Simulation summary

Ga2AlAsSb2 (100) in #44, film 8.6 angstroms in thickness; PBE; VBM depth below vacuum: 4.7 eV